Task: estimate the SCAN result for ScIn2AlN4 (R-3m) (remark: doubtful: it includes the strain energy of another functional's geometry).
Answer: E_form -0.77 eV per atom

Task: estimate the optB88-vdW result for Al₂Ga₂InAs₅ (I4̄m2, no. 119) (remark: doubtful: it includes the strain energy of another functional's geometry).
Answer: E_form -0.39 eV per atom

Task: estimate the r²SCAN result for BaYTe2 (R-3m).
Answer: E_form -1.82 eV per atom

Task: estimate the HSE result for Lu6N3S2O (C2/m).
Answer: E_form -2.02 eV per atom